Calculated properties

Q: What does r²SCAN ΔSCF on r²SCAN+rVV10 geometries give for a C atom (in CH3O3S; bonded to 3 H and S) of the adsorbed product of the step OH* + MeSO3H → O3SMe* + H2O on hydroxylated m-ZrO2(-111) at a bridging OH coverage of 4.5 nm⁻² (at a coverage of 0.75/nm²) (remark: its lab check passed, but had no case like this; the product may have lower forms)?
A: The core-level C 1s binding energy (from the vacuum level of the adsorbate-free surface, calibrated to one measured line) is 291.09 eV.

Q: What does HSE06 ΔSCF on r²SCAN+rVV10 geometries give for a C atom (in C8H13HfO; bonded to 3 H and O) of the adsorbed product of the step O-H* + Hf(MeCp)2Me(OMe) → O-Hf(MeCp)Me(OMe)* + MeCpH on hydroxylated monoclinic HfO2 (-111) facet with 2.3 terminal OH and 2.3 μ-OH groups per nm² (at a coverage of 0.76/nm²) (remark: its lab check passed, but had no case like this; the product may have lower forms)?
A: The core-level C 1s binding energy (from the vacuum level of the adsorbate-free surface, calibrated to one measured line) is 291.40 eV.

Task: estimate the PBEsol ΔSCF on r²SCAN+rVV10 geometries result for a C atom (bonded to H and 2 C; C-C 1.35 to 1.50 Å) of gaseous 1-isopropylcyclopentadiene (iPrCpH) (single molecule in vacuum).
Answer: core-level C 1s binding energy (from the vacuum level, calibrated to one measured line) 289.77 eV and core-level C 1s binding-energy shift (relative to C bonded to 4 H in gaseous CH4) -1.07 eV

Q: What does HSE06 ΔSCF on r²SCAN+rVV10 geometries give for a C atom (in C2F4; bonded to 2 F and C, and to O of the surface) of reacted C2F4 (turned into C2HF4O (with OH from the slab, on Si)) on (101) surface of α-cristobalite SiO2 with a single-silanol density of 4.9 nm⁻² (at a coverage of 0.61/nm²) (remark: its lab check passed, but had no case like this; other products may be lower)?
A: The core-level C 1s binding energy (from the vacuum level of the adsorbate-free surface, calibrated to one measured line) is 297.23 eV.